Simulation summary

1. Ba4 Ge1 S4 Se4 Si1 [Pm, monoclinic], under uniaxial strain of +1.5% in the [010] direction, other dimensions fixed: DFT-PBEsol total (electronic + ionic) dielectric constant 13.3
2. Ga4Te3Se3 [P1], at 2 GPa: DFT (r2SCAN) total (electronic + ionic) dielectric constant 11.7
3. MgGeF6 (magnesium hexafluorogermanate) [Fm-3m, cubic], constrained to the MgTiF6 lattice: DFT (r2SCAN) total (electronic + ionic) dielectric constant 5.0
4. C-type lutetium pyrosilicate, (100) in-plane biaxial strain of -1.5%: DFT (r2SCAN) total (electronic + ionic) dielectric constant 8.5
5. As1 Cs1 K2 O4 [I-42m, tetragonal]: DFT (r2SCAN) total (electronic + ionic) dielectric constant 10.6
6. CsScSe2 [R-3m]: DFT-PBEsol total (electronic + ionic) dielectric constant 15.9
7. As4 Ge2 K3 Rb1 [Cm, monoclinic], uniaxial [100] strain of +1%: DFT-PBEsol (remark: doubtful) total (electronic + ionic) dielectric constant 12.4
8. Cs3KAu2AsP [Pm], +1% biaxial strain in the (001) plane: DFT (r2SCAN) (remark: doubtful) total (electronic + ionic) dielectric constant 14.1
9. Bi1 K1 Li2 S4 [I-42m, tetragonal]: DFT (r2SCAN) total (electronic + ionic) dielectric constant 8.6
10. Ba1 Rb2 Sb2 Sr1 [P-4m2, tetragonal]: DFT-PBEsol (remark: doubtful) total (electronic + ionic) dielectric constant 10.1
11. In2 S1 Te2 [Cm, monoclinic]: DFT-PBEsol (remark: doubtful) total (electronic + ionic) dielectric constant 14.4
12. Cs2TiF4Cl2 [C2/m], +1.6% biaxial strain in the (001) plane: DFT-PBEsol total (electronic + ionic) dielectric constant 6.4